First-principles data

compound; symmetry; case; theory; remark; result
a-TiO2 with a surface OH coverage of 4.1 per nm²; -; full inhibitor layer of butylphosphonic acid (bound by BuPO3H2 + OH* → PC4H10O3* + H2O), 1.46 nm² cell, 3.4 molecules per nm²; rev-vdW-DF2//r2SCAN+rVV10; "r2SCAN+rVV10 missed its lab check on layers' densities and losses; one patch of a glass that a learned potential made"; "total reaction energy of the layer divided by its number of molecules -1.15 eV; reaction energy of putting back the most weakly held molecule -0.88 eV"
Ce-alloyed polar Pca2₁ Hf0.5Zr0.5O2 with Ce on 3.12% of cation sites; -; stress-free, one quasi-random Zr16Hf15CeO64 cell, uniform polarization reversal with oxygen crossing the cation planes, through Pbcm; GGA-PBEsol; not checked against measurements; "transition-state energy for polarization switching, relative to the initial polar state 150.6 meV per formula unit; energy offset of the reversed-polarization state from the starting state, without dopant migration 0.0 meV per formula unit; spontaneous polarization Ps (half the switched charge along c) 67.7 μC/cm2"
NHN on Mo(111); -; -; rev-vdW-DF2; -; "q_Bader(ads) -1.41 e; ΔΦ_ads at an area of 1.2 nm² per adsorbate -0.24 eV; upper end of the adsorbate's harmonic vibrational spectrum 3233 cm-1"
polar Pca2₁ Hf0.5Zr0.5O2 containing La on 6.25% of cation sites together with compensating O-site vacancies on 1.56% of O sites; -; (001) film at -3% biaxial strain, one quasi-random Hf15Zr15La2O63 cell, single domain, axis 1 the long one and 3 along the polarization as counted from fluorite; r2SCAN+rVV10; functionals disagree widely; "electronic (clamped-ion) part of the piezoelectric coefficient e33 0.61 C/m²; e33 − e33^(0), with e33^(0) the clamped-ion term -1.09 C/m²"
hydroxylated monoclinic ZrO2(-111), with 4.5 bridging OH per nm²; -; "Cl atom (in Cl3Hf; bonded to Hf, and to Zr of the surface; accepting an H bond from O) of the adsorbed product of the step O-H* + HfCl4 → O-HfCl3* + HCl, coverage 0.75 per nm²"; r2SCAN ΔSCF on r2SCAN+rVV10 geometries; "its lab check passed, but had no case like this; the product may have lower forms"; BE(Cl 2p3/2) relative to E_vac of the surface prior to adsorption (single-line experimental calibration) 203.44 eV
AlN (wurtzite), Mg content 16.7% and Zr content 16.7% of cation sites; -; (0001) film at -3% biaxial strain, one quasi-random Al32Mg8Zr8N48 cell; r²SCAN; the same calculation in r2SCAN+rVV10 missed its lab check; k_t² 6.7 %
TiSi2; Fddd, orthorhombic; C54 structure, axes b < a < c, in tension along [001], other stresses relaxed; r²SCAN; past the first instability in r2SCAN; "strain energy at 10% tensile strain 131.0 meV/atom; strain energy at 12.5% tensile strain 187.7 meV/atom; strain energy at 15% tensile strain 247.8 meV/atom; strain energy at 17.5% tensile strain 310.3 meV/atom; strain energy at 20% tensile strain 374.5 meV/atom; strain energy at 22.5% tensile strain 439.2 meV/atom"
gaseous PbI4; -; name: lead tetraiodide; PBE0-D3(BJ)//ωB97X-D3(BJ); "not checked against measurements; probably a little low, as the bonds to iodine come out too short"; "vertical electron affinity 2.80 eV; E(neutral) − E(anion) at the anion's equilibrium geometry 3.69 eV"
a-InGaZnO4 (cooling rate 270 K/ps); -; "In atom (bonded to 4 O; to 5 O without the defect; 2.36 Å from the defect) at an O vacancy holding one H (charge -1; as H on metal; the missing O was bonded to 2 In and 2 Ga; nearest metals Ga at 2.1 Å, In at 2.4 Å, Ga at 2.4 Å, In at 2.8 Å and In at 3.2 Å)"; HSE06 on r2SCAN geometries; "such values missed their lab check, which had only other elements; a learned potential made the glass; it may ionize in a larger cell; metals trap two of the electrons, and in HSE06 such forms are almost never as stable as charge +1; includes a lasting rearrangement of the glass"; quadrupole coupling constant C_Q of ¹¹⁵In 353 MHz
the gas-phase reaction Rh(CO)3(NO) → Rh(CO)3 + NO; -; -; PBE0-D3(BJ); not checked against measurements; "bond strength as the dissociation enthalpy at T = 298 K 142.2 kJ mol⁻¹; ΔS(298 K, 1 bar) for the reaction 173 J/(mol K)"
reaction Mo((CH3)3CNH)((CH3)3CN)(NH)* → Mo((CH3)3CN)2(NH)* + H* on Mo/N-terminated β-Mo2N(001); -; -; rev-vdW-DF2; this method missed its lab check; transition-state energy relative to the adsorbed reactant 1.03 eV
substitutional Ti on the W sublattice at the (211) twin boundary in C11b WSi2; -; one solute atom per 0.85 nm²; GGA-PBEsol; not checked against measurements; solute-induced change in the work of separation per solute atom in the Rice-Wang model, lowest-energy site on either fracture surface (negative = embrittling) -0.17 eV
α-cristobalite SiO2(101) with 4.9 single silanols per nm²; -; "C atom (in C6H16NSi; bonded to 3 H and C; one of 2 alike) of the adsorbed product of the step O-H* + SiMe3(NEt2) → O-SiMe2(NEt2)* + CH4, coverage 0.61 per nm²"; r2SCAN ΔSCF on r2SCAN+rVV10 geometries; "not checked against measurements; the product may have lower forms"; "core-level C 1s binding-energy shift (relative to C bonded to 3 H and C in gaseous SiMe3(NEt2)) 0.12 eV; initial-state part of the C 1s shift (relative to C bonded to 3 H and C in gaseous SiMe3(NEt2)) 0.72 eV; final-state (screening) part of the C 1s shift (relative to C bonded to 3 H and C in gaseous SiMe3(NEt2)) -0.60 eV"
Si(100)-(2×1):H with one H per dimer Si; -; ordered monolayer of the alkyne C14H26 (Si-H* + R-C≡CH → Si-CH=CHR*, R = dodecyl), 3.38 molecules per nm², 2 per cell; rev-vdW-DF2; "this kind of calculation missed its lab check; such tilts were far too large"; average tail tilt angle from the surface normal 56 degrees
bare Rh(111); -; "surface Rh atom (bonded to 9 Rh, and to O and C of the adsorbate; level with the adsorbate-free surface's top heavy atom) beside the adsorbed product of the step CoCp(CO)2 → Co(C5H5)(CO)* + CO*, coverage 1.01 per nm²"; RPBE ΔSCF on r2SCAN+rVV10 geometries; "its lab check passed, but had no case like this; the product may have lower forms"; "Rh 3d5/2 core-level binding energy relative to EF (calibrated against one experimental peak) 307.02 eV; ΔBE(Rh 3d5/2) vs. the substrate peak -0.20 eV"
SrTiO3 in the perovskite structure with 1 La and 1 Al substituting for Sr and Ti, respectively, per 4 f.u.; -; lowest arrangement found, stress-free, space group P2; r2SCAN+rVV10; not checked against measurements; "CN_eff(La) 11.0; maximum lanthanum offset with respect to its site in the ideal structure 0.09 angstrom; average length of the bonds to titanium 1.948 angstrom; shortest Ti bond length 1.926 angstrom; CN_eff(Ti) 6; maximum titanium offset with respect to its site in the ideal structure 0.03 angstrom"
amorphous phase of In-Ga-Zn-O with 1:3:2 cation stoichiometry; -; "O atom (bonded to 1 In, 2 Ga and 1 Zn; 2.45 Å from the defect) at interstitial H (charge +1; as a hydroxyl; nearest metals Zn at 2.4 Å, Zn at 2.5 Å, In at 2.6 Å, Ga at 2.6 Å and In at 2.7 Å)"; r²SCAN; "not checked against measurements; a learned potential made the glass; without the cell's charged background, about 0.2 eV higher per unit of positive charge; with the core hole its sign may differ"; "initial-state ΔBE(O 1s) vs. the O mean in the defect-free film -0.43 eV; initial-state ΔBE(O 1s) vs. the same atom without the defect 0.04 eV"
baddeleyite-type HfO2; -; magnesium substituting for hafnium adjacent to nitrogen substituting for oxygen (Mg_Hf–N_O), in its lowest form at each charge; DD-r2SCAN; not checked against measurements; "lowest principal value of the elastic dipole tensor for q = +1, EF = E_VBM (positive = expansive) -3.4 eV; intermediate principal component of the defect elastic dipole in charge state +1, Fermi energy at the valence-band maximum, positive for a defect that expands the host 4.7 eV; highest elastic dipole principal value for the defect with charge +1, Fermi level at the top of the valence band (expansion positive) 9.7 eV"
rutile-type TiO2 with 1 Al and 1 V substituted on the Ti sublattice per 16-formula-unit cell; -; lowest arrangement found, stress-free, space group Cm; r2SCAN+rVV10; not checked against measurements; maximum oxygen offset with respect to its site in the ideal structure 0.11 angstrom
Cl_i defect in amorphous In-Ga-Zn oxide, cation ratio In:Ga:Zn = 3:2:1; -; at a site where it rests at charge -1 as a chloride ion, with Cl bonded to Ga at 2.44 Å, In at 2.55 Å, In at 2.69 Å, Fermi level at the conduction band minimum, against ½Cl2; r²SCAN; "a learned potential made the glass; not checked against measurements; one site in one model"; charged-state formation energy (q = -1) -0.32 eV
Ga-Zn-O in the amorphous phase (Ga:Zn at. ratio 1:1); -; "O atom (bonded to 2 Ga and 1 Zn; 3.52 Å from the defect) at an O vacancy holding one H (charge +1; as H on metal; the missing O was bonded to 2 Ga and 1 Zn; nearest metals Zn at 1.9 Å, Ga at 2.1 Å, Ga at 2.2 Å, Ga at 3.2 Å and Zn at 3.2 Å)"; r²SCAN; "such values missed their lab check; a learned potential made the glass"; "oxygen-17 quadrupolar coupling C_Q 5.08 MHz; EFG tensor asymmetry 0.66"
P-doped wurtzite Al0.67Sc0.33N (8.33% anion substitution); -; stress-free, one quasi-random Al32Sc16P4N44 cell; GGA-PBEsol; -; "ε11^S (static, ⊥ c) 11.16; c-axis static dielectric constant, strain-clamped 15.06"
gas-phase dissociative ionization e⁻ + SiF3(OiPr) → SiF3⁺ + OiPr + 2 e⁻; -; -; CCSD(T)//ωB97X-D3(BJ); not checked against measurements; minimum energy thermochemically required for the reaction at 0 K 14.66 eV
bare TiN (100) substrate; -; "Cl atom (bonded to Zr, and to Ti of the surface; one of 4 alike) of intact adsorbed ZrCl4, coverage 0.86 per nm²"; r2SCAN+rVV10; -; "bond length d(Cl-Zr) 2.49 angstrom; Cl–Ti(surf) bond length 2.58 angstrom; z − z(top heavy atom of the adsorbate-free surface) 2.5 angstrom"